Calculations on the (110) surface of FeTaO4 (I41md) with r2SCAN yield a surface formation energy of 1.1 J m⁻². With r2SCAN, we obtain for trigonal Li1 N3 Zr2 (P3112) a magnetization M of 0.0 μB/atom. Calculations on cubic Cu1 Rb1 Si2 (Fd-3m) with r2SCAN yield a ΔEf of 0.0 eV/atom. Calculations on cubic B6 O13 Pb4 (I-43m) with a calculation of effective masses (r²SCAN on HSE06's structure, without spin-orbit coupling) yield a splitting between the top two valence bands at the VBM of 0.01 eV. With r2SCAN, we obtain for the (10-1) surface of Ba4CuNiTi2O12 (C2/m) an adsorption energy of atomic hydrogen on a surface anion of -2.81 eV. With r2SCAN, we obtain for orthorhombic Co1 Sb2 (P21212) a bulk elastic modulus of 107 GPa. Calculations on orthorhombic Hf1 Sb1 Se1 Si4 Ti1 Zr1 (Amm2) with r2SCAN yield a bulk elastic modulus of 109 GPa. With r2SCAN, we obtain for the gamma′-Ni4N(210) surface a surface formation energy of 1.9 J m⁻².